Simulation summary

r2SCAN+SOC run on rhombohedral YScN2 (10-10) (R-3m, rhombohedral), 4.8 Å thick (remark: doubtful: it includes the strain energy of another functional's geometry) finished: surface energy = 3.1 J/m²
MACE-MPA-0 (machine-learned potential) run on orthorhombic ScTaCo2Bi2 (100) (Pmn21, orthorhombic), 6.4 Å thick finished: surface energy = 1.2 J/m²
PET-OMat-S (machine-learned potential) run on La4InGa2 (R-3m), (10-11) surface, 4.5 Å film finished: surface energy = 0.7 J/m²
SG4 run on tetragonal PdZn3 (100) (I4/mmm, tetragonal), 9.4 Å thick (remark: doubtful: it includes the strain energy of another functional's geometry) finished: surface energy = 1.4 J/m²
DFT-PBEsol run on In2Al3N5 (C2), (100) surface, 10.9 Å film finished: surface energy = 2.7 J/m²
HSE12s run on orthorhombic K2Ag2GeS4 (001) (Fddd, orthorhombic), 15.5 Å thick (remark: doubtful: it includes the strain energy of another functional's geometry) finished: surface energy = 0.2 J/m²
EAM (force field) run on orthorhombic Fe5NiAl6 (010) (Cmmm, orthorhombic), 6.0 Å thick finished: surface energy = 1.3 J/m²
DFT-HSE06 run on monoclinic Sr2CaZn9 (100) (C2/m, monoclinic), 9.0 Å thick (remark: doubtful: it includes the strain energy of another functional's geometry) finished: surface energy = 0.6 J/m²